According to PET-OMAD-S (machine-learned potential), ScInN2 [R-3m] (+0.8% biaxial strain in the (0001) plane) has a strain energy per atom of 1.917 meV atom⁻¹ and an average in-plane stress (σ$_{xx}$ + σ$_{yy}$)/2 (tensile > 0) of 3.200 GPa. At the DFT (PBEsol) level, MgCdZn$_{2}$S$_{4}$ (magnesium cadmium zinc sulfide) [#121] (ε = +1.5% along [110], all other strain components zero) shows a strain energy per atom of 1.590 meV atom⁻¹ and an applied uniaxial stress (σ > 0 for tension) of 1.580 GPa. At the vdW-DF-cx level, BeHg3S2Se2 [Fmm2] (-1% biaxial strain in the (001) plane) shows a strain energy per atom of 0.880 meV atom⁻¹ and an average in-plane stress (σ$_{xx}$ + σ$_{yy}$)/2 (tensile > 0) of -0.558 GPa. According to vdW-DF2, Hf$_{2}$SnSSe$_{5}$ [#8] (ε = +3% along [010], all other strain components zero) has a strain energy per atom of 6.872 meV atom⁻¹ and an applied uniaxial stress (σ > 0 for tension) of 2.570 GPa. At the PBEsol+SOC level, CsPbCO$_{3}$F [#187] (biaxially strained by +1.5% in the (0001) plane) shows a strain energy per atom of 2.300 meV atom⁻¹ and an average in-plane stress (σ$_{xx}$ + σ$_{yy}$)/2 (tensile > 0) of 1.351 GPa. At the PBEsol+D3(BJ) level, Rb$_{4}$ClBr$_{3}$ [#221] (-1.2% [110] uniaxial strain) shows a strain energy per atom of 0.209 meV atom⁻¹ and an applied uniaxial stress (σ > 0 for tension) of -0.151 GPa. At the r²SCAN+D4 level, Ga$_{2}$Al$_{2}$PAs$_{3}$ [#42] (biaxially strained by -0.75% in the (001) plane) shows a strain energy per atom of 1.007 meV atom⁻¹ and an average in-plane stress (σ$_{xx}$ + σ$_{yy}$)/2 (tensile > 0) of -0.989 GPa. According to DFT (PBEsol), beta-Ga$_{2}$O$_{3}$ (biaxially strained by -4.5% in the (001) plane) has a strain energy per atom of 40.03 meV atom⁻¹ and an average in-plane stress (σ$_{xx}$ + σ$_{yy}$)/2 (tensile > 0) of -11.83 GPa. At the rVV10 level, O1-NiO2 [P-3m1] (+1.6% uniaxial strain along [1-100]) (remark: doubtful: it relaxed to a cell whose proportions differ from the given one's by over 8%) shows a strain energy per atom of 2.207 meV atom⁻¹ and an applied uniaxial stress (σ > 0 for tension) of 4.640 GPa. According to r2SCAN meta-GGA, BeHF [#24] (biaxially strained by -3% in the (100) plane, cell otherwise fixed) has a strain energy per atom of 4.241 meV atom⁻¹ and an average in-plane stress (σ$_{xx}$ + σ$_{yy}$)/2 (tensile > 0) of -2.283 GPa. According to PET-OMat-S (machine-learned potential), the Fe-Al compound Fe$_{4}$Al$_{3}$ [#139] (+3% [001] uniaxial strain) has a strain energy per atom of 2.551 meV atom⁻¹ and an applied uniaxial stress (σ > 0 for tension) of 2.191 GPa. According to PET-MAD-S 1.6 (machine-learned potential), cristobalite-type AlPO$_{4}$ [#82] (+0.75% [100] uniaxial strain) has a strain energy per atom of 0.174 meV atom⁻¹ and an applied uniaxial stress (σ > 0 for tension) of 0.490 GPa. At the mBEEF level, LiYS$_{2}$ (lithium yttrium sulfide) [#141] (biaxially strained by +1.6% in the (001) plane) shows a strain energy per atom of 4.620 meV atom⁻¹ and an average in-plane stress (σ$_{xx}$ + σ$_{yy}$)/2 (tensile > 0) of 2.261 GPa. At the PBEsol+D3(BJ) level, Cu$_{2}$Bi$_{2}$O$_{2}$SSe [#99] (ε = +2.4% along [001], all other strain components zero) shows a strain energy per atom of 3.014 meV atom⁻¹ and an applied uniaxial stress (σ > 0 for tension) of 2.694 GPa. According to MACE-MPA-0 (machine-learned potential), HgCd4STe4 [R3m] (+1.6% biaxial strain in the (0001) plane, other dimensions held) has a strain energy per atom of 4.364 meV atom⁻¹ and an average in-plane stress (σ$_{xx}$ + σ$_{yy}$)/2 (tensile > 0) of 1.216 GPa. According to HSE06 hybrid DFT, Hf$_{2}$GaN (hafnium gallium nitride) [#194] (ε = +1.5% along [1-100], all other strain components zero) has a strain energy per atom of 3.332 meV atom⁻¹ and an applied uniaxial stress (σ > 0 for tension) of 4.540 GPa. According to r2SCAN meta-GGA, CaWO4 [I41/a] (+0.75% biaxial strain in the (001) plane) has a strain energy per atom of 0.807 meV atom⁻¹ and an average in-plane stress (σ$_{xx}$ + σ$_{yy}$)/2 (tensile > 0) of 1.308 GPa. According to PET-OMAD-S (machine-learned potential), the Ag-Cu-Ni compound Ag$_{8}$CuNi [#65] (biaxially strained by +1.5% in the (001) plane) has a strain energy per atom of 2.178 meV atom⁻¹ and an average in-plane stress (σ$_{xx}$ + σ$_{yy}$)/2 (tensile > 0) of 1.461 GPa. At the MACE-MPA-0 (machine-learned potential) level, Heusler MnCo2Si [Fm-3m] (+1.5% biaxial strain in the (110) plane) shows a strain energy per atom of 6.005 meV atom⁻¹ and an average in-plane stress (σ$_{xx}$ + σ$_{yy}$)/2 (tensile > 0) of 5.584 GPa. At the r2SCAN meta-GGA level, CsRbGeCl$_{4}$ [#107] (ε = +2% along [110], all other strain components zero) shows a strain energy per atom of 1.325 meV atom⁻¹ and an applied uniaxial stress (σ > 0 for tension) of 0.633 GPa. According to PET-OMat-S (machine-learned potential), AlPbO3 [P-31m] (+1% uniaxial strain along [11-20]) has a strain energy per atom of 0.755 meV atom⁻¹ and an applied uniaxial stress (σ > 0 for tension) of 1.565 GPa. According to PET-OMAD-S (machine-learned potential), Sr2CuO3 [Immm] (-2% biaxial strain in the (010) plane) has a strain energy per atom of 7.372 meV atom⁻¹ and an average in-plane stress (σ$_{xx}$ + σ$_{yy}$)/2 (tensile > 0) of -4.344 GPa. At the MACE-MPA-0 (machine-learned potential) level, stannite Cu2HgGeS4 [I-42m] (-0.75% uniaxial strain along [110]) shows a strain energy per atom of 0.260 meV atom⁻¹ and an applied uniaxial stress (σ > 0 for tension) of -0.534 GPa. According to AM05, AlB$_{2}$P$_{2}$As [#119] (biaxially strained by -1% in the (001) plane) has a strain energy per atom of 2.287 meV atom⁻¹ and an average in-plane stress (σ$_{xx}$ + σ$_{yy}$)/2 (tensile > 0) of -2.485 GPa. According to PET-OMat-S (machine-learned potential), GeSi$_{5}$ [#119] (-3% [110] uniaxial strain) has a strain energy per atom of 6.485 meV atom⁻¹ and an applied uniaxial stress (σ > 0 for tension) of -3.261 GPa. At the PET-OMat-S (machine-learned potential) level, the Mn-Pt compound Mn$_{3}$Pt [#221] (biaxially strained by +1% in the (110) plane) shows a strain energy per atom of 3.354 meV atom⁻¹ and an average in-plane stress (σ$_{xx}$ + σ$_{yy}$)/2 (tensile > 0) of 4.015 GPa. According to MACE-MPA-0 (machine-learned potential), RbK2NaBr4 [P2/m] (-1.5% biaxial strain in the (001) plane) has a strain energy per atom of 1.239 meV atom⁻¹ and an average in-plane stress (σ$_{xx}$ + σ$_{yy}$)/2 (tensile > 0) of -0.372 GPa. At the vdW-DF-cx level, Cd2Hg2ZnS5 [I-4m2] (-1.5% biaxial strain in the (001) plane) shows a strain energy per atom of 1.361 meV atom⁻¹ and an average in-plane stress (σ$_{xx}$ + σ$_{yy}$)/2 (tensile > 0) of -0.622 GPa. At the optB86b-vdW level, ZrTiS6 [Pm] (+3.6% shear strain between [010] and [001]) shows a strain energy per atom of 1.632 meV atom⁻¹ and a stress in shear of 0.730 GPa. According to r2SCAN meta-GGA, AlBN$_{2}$ [#156] (biaxially strained by -0.5% in the (0001) plane) has a strain energy per atom of 0.882 meV atom⁻¹ and an average in-plane stress (σ$_{xx}$ + σ$_{yy}$)/2 (tensile > 0) of -2.972 GPa. At the PET-OMat-S+D3(BJ) (machine-learned potential) level, BaWSe$_{4}$ (barium tungsten selenide) [#141] (biaxially strained by -1% in the (001) plane) shows a strain energy per atom of 1.111 meV atom⁻¹ and an average in-plane stress (σ$_{xx}$ + σ$_{yy}$)/2 (tensile > 0) of -0.519 GPa. According to PET-MAD-S 1.6+D3(BJ) (machine-learned potential), ε-InSe (-3% [0001] uniaxial strain) has a strain energy per atom of 3.160 meV atom⁻¹ and an applied uniaxial stress (σ > 0 for tension) of -1.201 GPa.